Within r²SCAN+rVV10, ScBi3O6 (P21/c) is found to have an effective mass of electrons of 0.53 m_0.
Within HISS, Ba7Bi2LaSe4 (P1, triclinic) (pair in the middle configuration) (remark: doubtful: it includes the strain energy of another functional's geometry) is found to have a pair binding energy (negative = bound) of -0.113 eV.
Within LDA, InSbTe4 (C2/m) is found to have a theoretical electronic band gap of 0.00 eV.
Within r²SCAN, Hg substituting for In (site 3 of 4) in In4Ga2AlP7 (R3m) (1 in 12) is found to have a substitution energy of 1.76 eV.
Y4Se3STe2 (C2) was studied in r²SCAN, where its VRH shear modulus G equals 23.92 GPa, its Young's modulus E in the Hill approximation equals 60.89 GPa, its mixing energy relative to Y2Se2Te and Y2S2Te in the Immm structure equals 4.114 meV/atom, its Poisson's ratio (Hill) equals 0.273, its longitudinal wave speed c_L in a polycrystal equals 4.078 km/s and its v_t (polycrystal) equals 2.280 km/s.
Within PET-MAD-S 1.6 (machine-learned potential), the (010) surface of Au3CuGa2 (Pmmn, orthorhombic) (film 10.7 angstroms in thickness) is found to have a γ_surf of 0.85 J m⁻².
The (010) surface of CSi8Sn (Cm, monoclinic) (film 3.7 angstroms in thickness) was studied in LDA, where its ionization potential equals 5.22 eV.
Within GGA-PBEsol, the (11-20) surface of Ga5N2P2Sb (R3m, rhombohedral) (film 7.3 angstroms in thickness) is found to have an ionization potential of 4.45 eV.